According to MACE-MPA-0 (machine-learned potential), ZnAl2O4 spinel in Fd-3m (+4.5% shear strain between [001] and [110]) has a total energy per atom referenced to zero strain of 8.165 meV per atom and a shear component of the stress tensor of 5.961 GPa. According to DFT-r2SCAN, rhombohedral ZnGaAsS in R3m, rhombohedral (+1.6% biaxial strain in the (0001) plane) has a total energy per atom referenced to zero strain of 5.463 meV per atom and a direction-averaged in-plane stress σip (positive for tension) of 2.505 GPa. At the PET-OMAD-S (machine-learned potential) level, orthorhombic Sr2Cu2O5 (strontium copper oxide) in Pbam, orthorhombic (+2.4% uniaxial strain along [100], other dimensions held) shows a total energy per atom referenced to zero strain of 3.501 meV per atom and a uniaxial stress (+ tensile, − compressive) of 3.746 GPa. At the MACE-MPA-0 (machine-learned potential) level, rutile SnO2 in P42/mnm (-2.25% biaxial strain in the (100) plane) shows a total energy per atom referenced to zero strain of 10.13 meV per atom and a direction-averaged in-plane stress σip (positive for tension) of -5.756 GPa. According to PET-OMat-S+D3(BJ) (machine-learned potential), orthorhombic titanium dichloride (TiCl2) in Fmm2, orthorhombic (+0.5% biaxial strain in the (010) plane) has a total energy per atom referenced to zero strain of 0.488 meV per atom and a direction-averaged in-plane stress σip (positive for tension) of 0.805 GPa. According to DFT-PBEsol, monoclinic Ni3Si4 (nickel silicide) in C2/m, monoclinic (+2.4% biaxial strain in the (010) plane) has a total energy per atom referenced to zero strain of 11.83 meV per atom and a direction-averaged in-plane stress σip (positive for tension) of 5.918 GPa. According to rVV10, trigonal NbTiMoS6 (niobium titanium molybdenum sulfide) in P3m1, trigonal (+1% biaxial strain in the (0001) plane) has a total energy per atom referenced to zero strain of 2.639 meV per atom and a direction-averaged in-plane stress σip (positive for tension) of 2.153 GPa. According to DFT-r2SCAN, tetragonal Ni-Ag-Ga compound NiAgGa4 in P4/mmm, tetragonal (-1% uniaxial strain along [001]) (remark: doubtful) has a total energy per atom referenced to zero strain of 0.270 meV per atom.